[r2SCAN] KNaWO2F4 (space group P4/nmm), neutral W-on-Na antisite, 36-atom cell, from the pure elements (remark: doubtful): defect formation enthalpy ΔHf = 3.85 eV
[r2SCAN] tetragonal AgNa2Cl3 (space group I4/mmm), O_i^{0}, 30 atoms per supercell, pure elements as reference: defect formation enthalpy ΔHf = 1.31 eV
[r2SCAN] rhombohedral Co7Zr4Ge3Si3 (space group R3m), Co_Zr^{0} (13-fold site), 34 atoms per supercell, pure elements as reference: defect formation enthalpy ΔHf = 2.59 eV
[LDA] cubic Sc3MgN (space group Pm-3m), V_N^{0}, 35 atoms per supercell, pure elements as reference (remark: doubtful: it includes the strain energy of another functional's geometry): defect formation enthalpy ΔHf = 4.89 eV
[r2SCAN] tetragonal AgAuZr6 (space group I4/mmm), V_Zr^{0} (next to 12 Zr), 32 atoms per supercell, pure elements as reference: defect formation enthalpy ΔHf = 3.41 eV
[r²SCAN+D3(BJ)+SOC] monoclinic Nb3TaHf3C7 (space group Cm), V_Nb^{0} (site 3 of 3), 42 atoms per supercell, pure elements as reference (remark: doubtful: it includes the strain energy of another functional's geometry): defect formation enthalpy ΔHf = 7.55 eV
[PBEsol] rhombohedral Zn4Cd3Se7 (space group R3), V_Se^{0} (next to 1 Cd and 3 Zn), 28 atoms per supercell, pure elements as reference: defect formation enthalpy ΔHf = 3.12 eV
[PBEsol] Ca2MgGa3Al4 (space group P-4m2), neutral Ca vacancy, 30-atom cell, from the pure elements: defect formation enthalpy ΔHf = 2.54 eV
[LDA] cubic LaK2O6I (space group Fm-3m), I_i^{0}, 40 atoms per supercell, pure elements as reference (remark: doubtful: it includes the strain energy of another functional's geometry): defect formation enthalpy ΔHf = 4.28 eV
[HSE06] hexagonal NiTa3S6 (space group P6322), Ni_Ta^{0} (site 2 of 2), 40 atoms per supercell, pure elements as reference (remark: doubtful: it includes the strain energy of another functional's geometry): defect formation enthalpy ΔHf = 3.88 eV
[HSE06] Zr2TaRh (space group P4/mmm), neutral Zr-on-Ta antisite, 32-atom cell, from the pure elements (remark: doubtful: it includes the strain energy of another functional's geometry): defect formation enthalpy ΔHf = 0.06 eV
[r²SCAN+D3(BJ)] monoclinic BiSc2SbTe6 (space group Cm), Sc_i^{0}, 30 atoms per supercell, pure elements as reference: defect formation enthalpy ΔHf = -1.52 eV
[r2SCAN] tetragonal Pd14CrTe (space group P4/mmm), V_Pd^{0} (site 5 of 5), 32 atoms per supercell, pure elements as reference (remark: doubtful: it includes the strain energy of another functional's geometry): defect formation enthalpy ΔHf = 0.82 eV
[AM05] trigonal ZnCdTe2 (space group P3m1), Zn_Cd^{0}, 36 atoms per supercell, pure elements as reference (remark: doubtful: it includes the strain energy of another functional's geometry): defect formation enthalpy ΔHf = 0.03 eV
[PBEsol] trigonal PdZr3Hf3Sb2 (space group P31m), V_Hf^{0}, 27 atoms per supercell, pure elements as reference: defect formation enthalpy ΔHf = 2.50 eV
[HSE06] monoclinic Al5Ga2InP8 (space group Pm), V_P^{0} (site 6 of 8), 32 atoms per supercell, pure elements as reference (remark: doubtful: it includes the strain energy of another functional's geometry): defect formation enthalpy ΔHf = 4.65 eV
[PET-OMat-S (machine-learned potential)] Ti2Ga (space group I4/mmm), neutral Ga-on-Ti antisite, 27-atom cell, Ga-rich: defect formation enthalpy ΔHf = -0.49 eV
[PBEsol] tetragonal Al2Ag2Ba (space group I4/mmm), V_Ag^{0}, 25 atoms per supercell, pure elements as reference: defect formation enthalpy ΔHf = 0.98 eV
[SevenNet-0 (machine-learned potential)] BaMo6Te6 (space group P-6), neutral Mo vacancy (site 1 of 2), 26-atom cell, from the pure elements: defect formation enthalpy ΔHf = 1.60 eV
[PBEsol] Mo12PtSi3 (space group Pmmm), neutral Mo vacancy (site 5 of 5), 32-atom cell, from the pure elements: defect formation enthalpy ΔHf = 2.77 eV
[HSE06] In5Ga3As5Sb3 (space group Cm), neutral In interstitial, 48-atom cell, from the pure elements (remark: doubtful): defect formation enthalpy ΔHf = 2.20 eV
[PET-OMat-S (machine-learned potential)] hexagonal Ru3Sc3Ge2Si (space group P-62m), V_Sc^{0}, 27 atoms per supercell, pure elements as reference: defect formation enthalpy ΔHf = 3.20 eV
[TM] monoclinic NbZr2LaO8 (space group C2), V_Zr^{0} (4-fold site), 24 atoms per supercell, pure elements as reference (remark: doubtful: it includes the strain energy of another functional's geometry): defect formation enthalpy ΔHf = 14.66 eV
[r²SCAN+rVV10] TiV2Mn (space group Immm), neutral Ti-on-V antisite, 36-atom cell, from the pure elements: defect formation enthalpy ΔHf = 0.24 eV